A random alloy of CuGaTe0.208Se1.792 (space group I-42d) was studied in r²SCAN+rVV10, where its mixing enthalpy ΔH_mix equals 7.4 meV atom⁻¹, its interaction parameter Ω equals 0.158 eV per shared site, its ρ_calc equals 5.67 g/cm³ and its V/V_Vegard − 1 equals 0.0 %.
Within r²SCAN, a substitutionally disordered alloy of Mg0.875Zn0.125SiN2 (space group Pna2_1) is found to have a mixing enthalpy ΔH_mix of -0.5 meV atom⁻¹, an interaction parameter Ω of -0.017 eV per shared site, a ρ_calc of 3.36 g/cm³ and a V/V_Vegard − 1 of 0.0 %.
Within r²SCAN, a substitutionally disordered alloy of Gd1.5Bi0.5Sn2O7 (space group Fd-3m) (remark: The cell didn't keep the structure that is given, since the atoms of one kind of site moved 0.09 Å together, so its values are those of a distorted form) is found to have a mixing enthalpy ΔH_mix of -2.3 meV atom⁻¹, an interaction parameter Ω of -0.068 eV per shared site, a net magnetic spin moment μ_spin of 0.00 μB per atom, a ρ_calc of 7.87 g/cm³ and a V/V_Vegard − 1 of 0.2 %.
A substitutionally disordered alloy of CdSn0.75Ge0.25As2 (space group I-42d) was studied in r²SCAN+rVV10, where its mixing enthalpy ΔH_mix equals 4.3 meV atom⁻¹, its interaction parameter Ω equals 0.091 eV per shared site, its ρ_calc equals 5.64 g/cm³ and its V/V_Vegard − 1 equals 0.0 %.
A substitutionally disordered alloy of Sr0.25Ca0.75V3O7 (space group Pnma) was studied in r²SCAN+U, where its mixing enthalpy ΔH_mix equals 2.4 meV atom⁻¹, its interaction parameter Ω equals 0.139 eV per shared site, its net magnetic spin moment μ_spin equals 0.00 μB per atom, its ρ_calc equals 3.63 g/cm³ and its V/V_Vegard − 1 equals -0.4 %.
Within r²SCAN, a substitutionally disordered alloy of Zr0.5Th0.5Ge2 (space group Cmcm) is found to have a mixing enthalpy ΔH_mix of 61.6 meV atom⁻¹, an interaction parameter Ω of 0.739 eV per shared site, a ρ_calc of 8.08 g/cm³ and a V/V_Vegard − 1 of 1.1 %.
Within r²SCAN, a substitutionally disordered alloy of Zr0.25Hf0.75O2 (space group P2_1/c) is found to have a mixing enthalpy ΔH_mix of 0.4 meV atom⁻¹, an interaction parameter Ω of 0.007 eV per shared site, a ρ_calc of 9.00 g/cm³ and a V/V_Vegard − 1 of 0.0 %.
A random alloy of Ga0.733Au0.267Sb (space group F-43m) was studied in r²SCAN+rVV10 (remark: Its Au was calculated without spin, though such an ion may have a moment. In our three tests the state with spin was the lower, so these values may be a wrong state's), where its mixing enthalpy ΔH_mix equals 26.5 meV atom⁻¹, its interaction parameter Ω equals 0.271 eV per shared site, its ρ_calc equals 6.59 g/cm³ and its V/V_Vegard − 1 equals -0.1 %.